Within HSE06, LaPdAuZn in R3m is found to have a lowest ω_opt(Γ) (< 0 if imaginary) of 78.37 1/cm.
SnSiC in Imm2 (using the GeSiC cell parameters) was studied in PBEsol, where its lowest ω_opt(Γ) (< 0 if imaginary) equals 25.60 1/cm.
Within SevenNet-0 (machine-learned potential), Cd₂HgO₃ in R3̄m is found to have a lowest ω_opt(Γ) (< 0 if imaginary) of 59.31 1/cm.
Within MEAM (force field), Co₇Al in Fm3̄m is found to have a lowest ω_opt(Γ) (< 0 if imaginary) of -44.91 1/cm.
Li2InAlSeS3 in P1 (-1.6% biaxial strain in the (001) plane) was studied in HSE06, where its lowest ω_opt(Γ) (< 0 if imaginary) equals 89.53 1/cm.
Within HSE06, CuIn in P6₃/mmc (ε_[11̄00] = -3%, uniaxial) (remark: doubtful: the k-mesh, or the interpolation on it, may be too coarse) is found to have a lowest ω_opt(Γ) (< 0 if imaginary) of 100.9 1/cm.
Within PBEsol, SnCd₃SSe₃ in R3m is found to have a lowest ω_opt(Γ) (< 0 if imaginary) of 49.95 1/cm.
Within HSE06+D3(BJ), Ga5Al3TeSe7 in P3m1 (-0.75% biaxial strain in the (0001) plane) is found to have a lowest ω_opt(Γ) (< 0 if imaginary) of 15.04 1/cm.
Within r²SCAN, La2PtPdP2 in P-6m2 (-1% biaxial strain in the (0001) plane) is found to have a lowest ω_opt(Γ) (< 0 if imaginary) of 50.67 1/cm.
Within PBEsol, Nb₃Rh in P4/mmm is found to have a lowest ω_opt(Γ) (< 0 if imaginary) of 129.8 1/cm.
Within PET-MAD-S 1.6+D3(BJ) (machine-learned potential), CdHgZn2Se4 in Cm (+2% uniaxial strain along [100]) is found to have a lowest ω_opt(Γ) (< 0 if imaginary) of 24.32 1/cm.
Within PBEsol, Mg2GeO4 in Imma (+1% uniaxial strain along [001]) is found to have a lowest ω_opt(Γ) (< 0 if imaginary) of 150.4 1/cm.
Within PBEsol, PbZn₃SSe₃ in Pmm2 is found to have a lowest ω_opt(Γ) (< 0 if imaginary) of 14.90 1/cm, an average ε_∞ of 8.071 and a static refractive index n(0) averaged over directions of 2.841.
BaAg₂S₂ in I4₁/amd was studied in PBEsol, where its lowest ω_opt(Γ) (< 0 if imaginary) equals 17.43 1/cm, its average ε_∞ equals 6.302, its static refractive index n(0) averaged over directions equals 2.510 and its extraordinary minus ordinary refractive index equals 0.029.
Within PBEsol, Rh₃PdGa₂ in P3̄m1 is found to have a lowest ω_opt(Γ) (< 0 if imaginary) of 107.9 1/cm.
Within PBEsol, Al₆PAs₂Sb₃ in P3m1 is found to have a lowest ω_opt(Γ) (< 0 if imaginary) of 35.84 1/cm, a Tr(κ_L)/3 at 300 K of 22.22 W/m·K, a κ_L (⊥ c, 300 K) of 25.98 W/m·K and an isotopically pure lattice thermal conductivity κ_pure at 300 K, averaged over x, y and z of 22.46 W/m·K.
In₂GaNSb₂ in P3m1 was studied in PET-OMat-S (machine-learned potential), where its lowest ω_opt(Γ) (< 0 if imaginary) equals 29.23 1/cm.
SnGe in P3m1 (-0.75% biaxial strain in the (11-20) plane) was studied in PBEsol, where its lowest ω_opt(Γ) (< 0 if imaginary) equals 32.61 1/cm.
Within EAM (force field), ZrFe₄Au in F4̄3m (-1% biaxial strain parallel to (001)) is found to have a lowest ω_opt(Γ) (< 0 if imaginary) of 131.6 1/cm.
ordered NaSn₀.₅Ge₀.₅I₃ in R3 was studied in PBEsol, where its lowest ω_opt(Γ) (< 0 if imaginary) equals 34.35 1/cm.
Within LDA, In3Ga in Pm-3m is found to have a lowest ω_opt(Γ) (< 0 if imaginary) of 52.21 1/cm.
ordered In₀.₃₇₅Ga₀.₆₂₅Se₀.₆₂₅S₀.₃₇₅ in P3m1 (at 4 GPa) was studied in rVV10, where its lowest ω_opt(Γ) (< 0 if imaginary) equals 19.86 1/cm.
Within PBEsol, PbBi2SnO6 in R3 is found to have a lowest ω_opt(Γ) (< 0 if imaginary) of 74.97 1/cm, an average ε_∞ of 6.808, a static refractive index n(0) averaged over directions of 2.609 and an extraordinary minus ordinary refractive index of -0.108.
Within MACE-MPA-0 (machine-learned potential), TiCu₂Al₂ in I4/mmm is found to have a lowest ω_opt(Γ) (< 0 if imaginary) of 111.1 1/cm.
BaZnO2 in Cmcm (+2% biaxial strain in the (010) plane, other dimensions held) was studied in PBEsol, where its lowest ω_opt(Γ) (< 0 if imaginary) equals 65.98 1/cm, its average ε_∞ equals 4.586 and its static refractive index n(0) averaged over directions equals 2.141.
Within HSE06, MgTiCuZn in F4̄3m (at 15 GPa) is found to have a lowest ω_opt(Γ) (< 0 if imaginary) of 160.9 1/cm.
Within r²SCAN, ordered RhCd₀.₅Hg₁.₅ in Cmmm is found to have a lowest ω_opt(Γ) (< 0 if imaginary) of 57.65 1/cm.
NaLiGa2S4 in I-4 was studied in PET-OMAD-S (machine-learned potential), where its lowest ω_opt(Γ) (< 0 if imaginary) equals 94.38 1/cm.
Ta₆C₅ in C2/m (+2% (001) biaxial strain, out-of-plane dimension fixed) was studied in PBEsol, where its lowest ω_opt(Γ) (< 0 if imaginary) equals 112.9 1/cm.
1T-VSe2 in P-3m1 (+2% uniaxial strain along [0001]) was studied in r2SCAN+D3(BJ), where its lowest ω_opt(Γ) (< 0 if imaginary) equals 123.3 1/cm.
Within PBEsol, InAuSb₂ in Pmm2 (remark: doubtful: the cells may differ in a second way, such as a distortion that only some of them made, so their differences needn't come from the stated change) is found to have a lowest ω_opt(Γ) (< 0 if imaginary) of 34.44 1/cm.
BaLa₂Ga₃ in P4/mmm (using the CaLa₂Ga₃ cell parameters) was studied in PBEsol, where its lowest ω_opt(Γ) (< 0 if imaginary) equals 62.07 1/cm.